LAK on r2SCAN geometries predicts that an O atom (bonded to 1 In, 1 Ga and 1 Zn; 3.38 Å from the defect) at interstitial H (charge -1; as a hydroxyl; nearest metals Ga at 2.3 Å, Zn at 2.4 Å, In at 2.6 Å, Zn at 2.9 Å and In at 3.0 Å) in amorphous InGaZnO4 of low density (4.75 g/cm³) (remark: such values missed their lab check; a learned potential made the glass; metals trap two of the electrons, and in HSE06 such forms are almost never as stable as charge +1) has an oxygen-17 quadrupolar coupling C_Q of 5.25 MHz.